First-principles data

NdPt$_{2}$Ge$_{2}$ (space group I4/mmm); DFT (r2SCAN); density ρ 11.8 g/cm3
YScSi$_{2}$O$_{7}$ (space group C2); r2SCAN shifted to the HSE06 gap; E$_{onset}$ (direct absorption, α = 1/μm) 6.96 eV; calculated absorption onset relative to the band gap 0.28 eV; E$_{onset}$ (direct absorption, α = 10/μm) 7.16 eV; direct optical absorption coefficient α at λ = 589 nm 0.00 per μm; ideal PCE at 0.5 μm absorber thickness (direct transitions only) 0.0 %
Na$_{2}$MgZr$_{2}$Te$_{6}$ (space group C2/m); r2SCAN+rVV10; unsigned quadrupole coupling constant (QCC) of Mg 1.71 MHz; highest ν$_{NQR}$(Mg) 0.499 MHz; V$_{zz}$ at the Zr nucleus -2.01 ×10²¹ V/m²; EFG asymmetry (Zr) 0.23; unsigned quadrupole coupling constant (QCC) of Zr 8.55 MHz; highest ν$_{NQR}$(Zr) 2.54 MHz
TiGeSb (space group P4/nmm); DFT (r2SCAN); N(E$_{F}$) including spin-orbit coupling 0.41 per eV per atom
NbPt3Zn2 (space group P4/mmm); DFT (r2SCAN) (remark: metallic, and in good metals electrons carry most of the heat); K/G 2.45; longitudinal sound velocity v$_{L}$ 4.63 km/s; shear wave velocity 2.38 km/s; v$_{m}$ 2.67 km/s; characteristic Debye temperature Θ 323 K; κ$_{L}$,min 0.87 W/m-K
Rb2SrCu3F12 (space group C2/m); DFT (r2SCAN); V$_{zz}$ at the Rb nucleus -1.07 ×10²¹ V/m²; EFG asymmetry (Rb) 0.40; unsigned quadrupole coupling constant (QCC) of Rb 3.46 MHz; highest ν$_{NQR}$(Rb) 1.78 MHz; V$_{zz}$ at the Sr nucleus 8.14 ×10²¹ V/m²; EFG asymmetry (Sr) 0.27
Ti5FeNi4 (space group P4/mmm); DFT (r2SCAN); average QTAIM atomic volume of Ti 10.2 Å^3; average QTAIM atomic volume of Fe 15.8 Å^3; average QTAIM atomic volume of Ni 16.7 Å^3
CaIr$_{6}$In$_{6}$ (space group Immm); DFT (r2SCAN); average volume per atom 18.6 Å3/atom
BaCuHgF$_{6}$ (space group C2); r2SCAN shifted to the HSE06 gap; E$_{onset}$ (direct absorption, α = 1/μm) 5.77 eV; calculated absorption onset relative to the band gap 1.00 eV; E$_{onset}$ (direct absorption, α = 10/μm) 6.69 eV; direct optical absorption coefficient α at λ = 589 nm 0.00 per μm; ideal PCE at 0.5 μm absorber thickness (direct transitions only) 0.0 %
NbRuPdPt (space group Pmmm); DFT (r2SCAN); mean Bader effective charge Q$_{B}$ of Nb 1.52 e; mean Bader effective charge Q$_{B}$ of Ru -0.25 e; mean Bader effective charge Q$_{B}$ of Pd -0.40 e; mean Bader effective charge Q$_{B}$ of Pt -0.87 e
Sr$_{5}$Ir$_{2}$Zn$_{5}$ (space group C2/m); DFT (r2SCAN) (remark: metallic, and in good metals electrons carry most of the heat); K/G 1.77; longitudinal sound velocity v$_{L}$ 3.14 km/s; shear wave velocity 1.79 km/s; v$_{m}$ 1.99 km/s; characteristic Debye temperature Θ 197 K; κ$_{L}$,min 0.41 W/m-K
LaAuCd$_{2}$ (space group Cmcm); DFT (r2SCAN); N(E$_{F}$) including spin-orbit coupling 0.49 per eV per atom